Simulation summary

| Formula | Symmetry | Functional | Remark | ω_max(Γ) [cm⁻¹] |
|---|---|---|---|---|
| MnFe2Ni2 | R-3m | PBEsol | without LO-TO splitting | 298 |
| BiCaNa3Sb2Sr2 | Amm2, no. 38 | PBEsol | without LO-TO splitting | 206 |
| Ba2Bi2Sn | Immm, no. 71 | SevenNet-0 (machine-learned potential) | without LO-TO splitting | 79 |
| Ca3Ga4Si2 | C2/m | PET-MAD-S 1.6 (machine-learned potential) | without LO-TO splitting | 375 |
| Ge3MoPd2 | Pmc2_1, no. 26 | PBEsol | without LO-TO splitting | 283 |
| HfS6TiZr | Cm, no. 8 | rVV10 | without LO-TO splitting | 334 |
| CaIrPtSi2 | P4/nmm, no. 129 | PET-OMAD-S (machine-learned potential) | without LO-TO splitting | 423 |
| V4ZnAlC2 | P-6m2 | PBEsol | without LO-TO splitting | 735 |
| Rh3Sc2Ti | P4/mmm, no. 123 | PBEsol | without LO-TO splitting | 295 |
| HfNiY | P4/nmm, no. 129 | MACE-MPA-0 (machine-learned potential) | without LO-TO splitting | 185 |
| AuLaPdSn2 | P2_1/m, no. 11 | PBEsol | without LO-TO splitting | 211 |
| Cd2CsKSb2 | P-3m1, no. 164 | PET-MAD-S 1.6 (machine-learned potential) | without LO-TO splitting | 162 |
| At6Rb2Te | I4/m, no. 87 | PET-MAD-S 1.6+D3(BJ) (machine-learned potential) | without LO-TO splitting | 136 |
| Cu2Si2Zr | I4/mmm, no. 139 | PBEsol | without LO-TO splitting | 532 |
| MgZrPtPd | F-43m | PBEsol | without LO-TO splitting | 271 |
| Pd2Y3 | P4/mbm, no. 127 | PBEsol | without LO-TO splitting | 166 |